Calculated properties

Crystal, Functional, Remark, Reaction threshold energy from thermochemistry at 0 K [eV]
gas-phase dissociative ionization e⁻ + ZnEt(vinyl) → ZnEt⁺ + C2H3 + 2 e⁻, CCSD(T)//ωB97X-D3(BJ), not checked against measurements, 10.48
"process MoHCl2(g) + e⁻ → MoHCl⁺(g, rearranged) + Cl(g) + 2e⁻", ωB97M-V//ωB97X-D3(BJ), not checked against measurements, 11.99